Task: estimate the r²SCAN+U result for ScVF6 (Fm-3m).
Answer: net magnetic moment μ 0.00 μ_B/atom

Task: estimate the r²SCAN+U result for CoScZrO₅ (P1̄).
Answer: net magnetic moment μ 0.00 μ_B/atom

Q: What does r2SCAN give for SrTiF₆ (P2/c)?
A: The net magnetic moment μ is 0.00 μ_B/atom.

Task: estimate the r²SCAN+rVV10 result for Ca₄AuSb₃ (C2/c).
Answer: net magnetic moment μ 0.00 μ_B/atom

Q: What does r²SCAN+rVV10 give for Ni₂ZrCN₄ (Pmm2) (remark: the magnetic order is undecided)?
A: The net magnetic moment μ is 0.04 μ_B/atom.

Task: estimate the r²SCAN+rVV10 result for Tm2GeTe4 (Pnma) (remark: 4f moments left out).
Answer: net magnetic moment μ 0.00 μ_B/atom

Q: What does r2SCAN give for Cu₃Zn₂O₅ (I4/mmm) (remark: the magnetic order is undecided)?
A: The net magnetic moment μ is 0.00 μ_B/atom.

Q: What does r2SCAN give for LiMnTe₂ (Pnnm)?
A: The net magnetic moment μ is 1.00 μ_B/atom.

Task: estimate the r²SCAN+U result for Na₁₁Cu₇O₁₂ (Cm).
Answer: net magnetic moment μ 0.00 μ_B/atom

Q: What does r2SCAN give for Ga2IrO5 (P2/m)?
A: The net magnetic moment μ is 0.04 μ_B/atom.

Q: What does r²SCAN+U+rVV10 give for Bi2Co2O5 (Pca21)?
A: The net magnetic moment μ is 0.00 μ_B/atom.

Q: What does r²SCAN+rVV10 give for Cu₂ZnAs₂ (P4̄2₁m)?
A: The net magnetic moment μ is 0.00 μ_B/atom.

Q: What does r²SCAN+U give for Cr₅O₁₂ (R3̄c)?
A: The net magnetic moment μ is 0.00 μ_B/atom.

Task: estimate the r2SCAN result for GdZrO₄ (P1̄) (remark: the magnetic order is undecided).
Answer: net magnetic moment μ 0.58 μ_B/atom

Q: What does r2SCAN give for Ni₂AlB₃ (P6₃/mmc)?
A: The net magnetic moment μ is 0.00 μ_B/atom.

Q: What does r2SCAN give for CoPb (Immm) (remark: the magnetic order is undecided)?
A: The net magnetic moment μ is 0.90 μ_B/atom.

Task: estimate the r2SCAN result for Hf₂Al₅Ge (P4̄m2).
Answer: net magnetic moment μ 0.00 μ_B/atom

Task: estimate the r2SCAN result for SrRhAl (Pnma).
Answer: net magnetic moment μ 0.00 μ_B/atom

Q: What does r2SCAN give for BeSiO₃ (R3̄c)?
A: The net magnetic moment μ is 0.00 μ_B/atom.

Q: What does r2SCAN give for Sr₂Mn₂ZnAs₂O₂ (I4/mmm)?
A: The net magnetic moment μ is 0.00 μ_B/atom.

Task: estimate the r2SCAN result for FeIrPd₂ (I4/mmm).
Answer: net magnetic moment μ 1.27 μ_B/atom

Q: What does r2SCAN give for CoPd5Pb3BiSe4 (P1) (remark: the magnetic order is undecided)?
A: The net magnetic moment μ is 0.13 μ_B/atom.

Q: What does r²SCAN+U give for LiCo(PO₄)(OH) (P1̄)?
A: The net magnetic moment μ is 0.00 μ_B/atom.

Task: estimate the r2SCAN result for Mn₁₂RuSn₃ (Im3̄m).
Answer: net magnetic moment μ 0.00 μ_B/atom

Task: estimate the HSE06 result for Li₄SnTe₄ (Aea2).
Answer: net magnetic moment μ 0.00 μ_B/atom

Task: estimate the r²SCAN+rVV10 result for BaAgCl₄ (Cmc2₁).
Answer: net magnetic moment μ 0.00 μ_B/atom

Task: estimate the r2SCAN result for ZrFe₂Cu (Cmcm).
Answer: net magnetic moment μ 1.06 μ_B/atom

Q: What does r²SCAN+rVV10 give for Mg3BiAs2P (P-3m1)?
A: The net magnetic moment μ is 0.00 μ_B/atom.

Q: What does r²SCAN+rVV10 give for Sc₂S₅ (Cc)?
A: The net magnetic moment μ is 0.00 μ_B/atom.

Task: estimate the r2SCAN result for MoGa₂B (P1̄).
Answer: net magnetic moment μ 0.00 μ_B/atom

Q: What does r²SCAN+U give for CoPtGa₂O₆ (C2/c)?
A: The net magnetic moment μ is 0.00 μ_B/atom.

Q: What does r2SCAN give for ScPd₄Ga₃ (R3)?
A: The net magnetic moment μ is 0.00 μ_B/atom.